Crystal; Space group; Case; Functional; Remark; Result
monoclinic hafnia; P2₁/c; nearest-neighbor Si_Hf–W_Hf pair, charge +2, C1 symmetry, local vibrational mode: the 2nd highest of 2, mainly a stretch of O-Si; DFT-r2SCAN; its lab check passed, but had no case like this; "ν_harm 870 cm-1; harmonic frequency with the defect's ²⁸Si replaced by ³⁰Si 864 cm-1; harmonic LVM frequency with one ¹⁶O located 1.66 Å from the defect Si replaced by ¹⁸O 844 cm-1"
H-terminated Si(110) (apart from the reaction site); -; "band of the rock of AsH2 bonded to Si (mixed with the bend of SiH bonded to three Si; one mode per cell) at the reacting site after the step AsH3(g) → AsH2* + H* (at two bonded surface atoms (bare Si and bare Si)), 1.3 nm² supercell"; rev-vdW-DF2; the product may have lower forms; ν̃_harm 604 cm-1
alpha-quartz silica; P3₂21; nearest-neighbor C_Si–Hᵢ pair, charge +1, C1 symmetry, local vibrational mode: the 2nd highest of 6; PBEsol at r²SCAN's lattice; its lab check passed, but had no case like this; ν_harm 1522 cm-1
β-Si3N4; P63/m; interstitial Si, charge +3, Cs symmetry, local vibrational mode: the highest of 2 found about its light atoms, mostly of atoms other than the defect's Si, in a phonon gap; DFT-r2SCAN; "its lab check passed, but had no case like this; further local modes may be missing; may lie within the host's longitudinal optical band"; "ν_harm 778 cm-1; harmonic vibrational frequency with one ¹⁴N atom 1.94 Å from the defect's Si replaced by ¹⁵N 767 cm-1"
hydroxylated α-Al₂O₃(0001) with a bridging OH density of 15.3 nm⁻²; -; "band of the antisymmetric Mo-O stretch of O bonded to two Al and Mo (mixed with the bend of OH bonded to two Al; skeletal bend at Al bonded to six O; one mode per cell) at the reacting site after the step O-H* + O-MoF5* → (O)2MoF4* + HF (earlier: MoF6 binds at O-H and loses F as HF), 1.4 nm² supercell"; r²SCAN+rVV10; "such values missed their lab check in r2SCAN+rVV10; the product may have lower forms; less sure, as it couples to atoms that were held"; ν̃_harm 738 cm-1